First-principles data

| crystal | symmetry | case | theory | remark | result |
|---|---|---|---|---|---|
| MnHf$_{3}$Sc$_{3}$TeSe | P$\bar{6}$, no. 174 | spins alternating (10-10) planes | BEEF-vdW | - | calculated bandgap 0.00 eV |
| VTaFe4 | F-43m | - | DFT-PBEsol | doubtful | elastic constant C$_{44}$ 136.6 GPa; largest local spin magnetic moment μ$_{spin}$ 1.057 Bohr magnetons; ν$_{VRH}$ 0.260; polycrystalline longitudinal sound velocity 5.869 km/s; v$_{t}$ (polycrystal) 3.345 km/s; elastic Debye temperature θ$_{D}$ 485.2 K |